Simulation summary

Formula	Space group	Case	Method	Remark	Isotropic component of the germanium-73 hyperfine tensor [MHz]	⁷³Ge dipolar hyperfine constant T (A∥ = a_iso + 2T) [MHz]
diamond-cubic germanium	No. 227	(N_Ge–O_i) defect complex, at the measured lattice, charge 0, spin 1/2, about C1 symmetry, nucleus: Ge with 4 Ge at 2.44 to 2.45 Å, 2.45 Å from the atom with the most spin	DD-PBE0 on HSE06 geometries	rough, as it's sensitive to the k-mesh; the isotropic part lacks core polarization	-1.64	-1.97
rutile germanium oxide	No. 136	(As_Ge–Va_Ge) defect complex, charge -2, spin 1/2, about C1 symmetry, nucleus: Ge with 6 O at 1.74 to 1.97 Å, 1.91 Å from the atom with the most spin	DD-PBE0 on HSE06 geometries	the isotropic part lacks core polarization	10.1	0.34
zinc-blende SiGe	-	vanadium substituting for Si, an ordered alloy, charge -1, spin 1, about Td symmetry, nucleus: Ge with 4 Si at 2.39 to 2.40 Å, 6.06 Å from the atom with the most spin, mean of 12 alike	HSE06	the isotropic part lacks core polarization	1.20	0.13
wurtzite AlN	P63mc	C on N's site next to Ge on Al's site, charge -1, spin 1/2, about Cs symmetry, nucleus: Ge with 1 C at 1.91 Å and 3 N at 2.02 to 2.05 Å, part of the defect and with the most spin	PBEsol on HSE06 geometries	this charge is never the stable one; the isotropic part lacks core polarization	-437	-7.38